Calculated properties

| Compound | Case | Method | Remark | Quadrupole coupling C_Q of ⁷¹Ga [MHz] | Field-gradient asymmetry η |
|---|---|---|---|---|---|
| amorphous phase of InGaZnO4 (270 K/ps quench) | Ga atom (bonded to 4 O; 3.54 Å from the defect) at an O vacancy holding one H (charge -1; as H on metal; the missing O was bonded to 1 In, 1 Ga and 2 Zn; nearest metals Zn at 1.8 Å, In at 2.0 Å, Ga at 2.2 Å, Zn at 2.3 Å and In at 3.4 Å) | r²SCAN | such values missed their lab check; a learned potential made the glass; it may ionize in a larger cell; metals trap two of the electrons, and in HSE06 such forms are almost never as stable as charge +1; includes a lasting rearrangement of the glass | -23.1 | 0.46 |